Calculated properties

Crystal  Symmetry  Case  Theory  Result
gaseous bis(tert-butyl)tellurium (Te(tBu)2)  -  Te atom (bonded to 2 C), free molecule  r2SCAN on r2SCAN+rVV10 geometries  Bader atomic charge q(Te) in the electronic ground state 0.26 e; Bader charge of Te with the core hole (hole charge included) 0.34 e
copper  Fm$\bar{3}$m, No. 225  Te on Cu's site at the top of the slip by 1/2[1-10] on (110)  DFT-r2SCAN  net atomic charge of Te from Bader analysis, site nearest the fault plane -0.10 e; d$_{min}$(Te–X) at the site nearest the fault plane, X = any neighboring atom 2.469 Å; QTAIM charge of Te at a site remote from the fault -0.15 e; d$_{NN}$(Te) far from the fault 2.625 Å; relaxation volume at a bulk-like site far from the fault plane 13.1 Å³
SiC  P63mc  Te on Si's site at the quadruple Shockley stacking fault (4,4) on (0001), 4H polytype, Zhdanov numbers counted towards the Si face, charge 0  DFT-r2SCAN  net atomic charge of Te from Bader analysis, site nearest the fault plane 1.22 e; d$_{min}$(Te–X) at the site nearest the fault plane, X = any neighboring atom 2.09 Å; QTAIM charge of Te at a site remote from the fault 1.24 e; d$_{NN}$(Te) far from the fault 2.115 Å; relaxation volume at a bulk-like site far from the fault plane 11.2 Å³
gallium(III) nitride  P6$_3$mc, No. 186  Te on N's site at the I1 stacking fault on (0001), net charge +1 e  DFT-r2SCAN  net atomic charge of Te from Bader analysis, site nearest the fault plane -0.67 e; d$_{min}$(Te–X) at the site nearest the fault plane, X = any neighboring atom 2.425 Å; QTAIM charge of Te at a site remote from the fault -0.68 e; d$_{NN}$(Te) far from the fault 2.426 Å